Calculated properties

When tetragonal Ru$_{2}$YP$_{2}$ (#139) is calculated with DFT (PBEsol) (remark: without LO-TO splitting), the highest zone-center phonon is 437 cm⁻¹.
We ran r2SCAN meta-GGA on rhombohedral BiYO$_{3}$ (#148) (at a pressure of 2 GPa) (remark: without LO-TO splitting) and found that its highest zone-center phonon is 573 cm⁻¹.
We ran r2SCAN meta-GGA on KPt2As2 (I4/mmm) (remark: without LO-TO splitting) and found that its highest zone-center phonon is 193 cm⁻¹.
We ran MACE-MPA-0 (machine-learned potential) on rhombohedral ZrBi$_{2}$CaO$_{6}$ (#146) (remark: without LO-TO splitting) and found that its highest zone-center phonon is 606 cm⁻¹.
We ran DFT (PBEsol) on tetragonal LuLaCa$_{2}$ (#99) (remark: without LO-TO splitting) and found that its highest zone-center phonon is 157 cm⁻¹.
We ran HISS on tetragonal BaSiN$_{2}$ (#122) (remark: without LO-TO splitting) and found that its highest zone-center phonon is 1041 cm⁻¹.
When cubic LiKSeO$_{4}$ (#216) is calculated with MACE-MPA-0+D3(BJ) (machine-learned potential) (remark: without LO-TO splitting), the highest zone-center phonon is 882 cm⁻¹.
We ran HSE03 on rhombohedral CrTa$_{4}$ (#166) (remark: without LO-TO splitting) and found that its highest zone-center phonon is 252 cm⁻¹.
We ran HSE06 hybrid DFT on monoclinic CrNa$_{2}$OCl$_{5}$ (#8) (remark: without LO-TO splitting) and found that its highest zone-center phonon is 1016 cm⁻¹.
When tetragonal PbHgS$_{2}$ (#115) is calculated with PBE0+SOC (remark: without LO-TO splitting), the highest zone-center phonon is 258 cm⁻¹.
We ran DFT (PBEsol) on orthorhombic Al$_{2}$Ga$_{3}$AsSb$_{4}$ (#44) (+0.75% uniaxial deformation along [010]) (remark: without LO-TO splitting) and found that its highest zone-center phonon is 337 cm⁻¹.
When Cd2SnO4 (Pbam) is calculated with MACE-MPA-0 (machine-learned potential) (remark: without LO-TO splitting), the highest zone-center phonon is 573 cm⁻¹.